DFT results

Crystal & Space group & Method & Calculated band gap [eV] \\
\hline
tetragonal Al2NiRe2 & No. 139 & DFT (r2SCAN) & 0.0 \\